DFT results

Calculations on ScRuSn(105) surface (I4/mmm) (outermost layer Sc, subsurface Sn, Ru and Sc) with r2SCAN meta-GGA yield a work function Φ of 3.40 eV.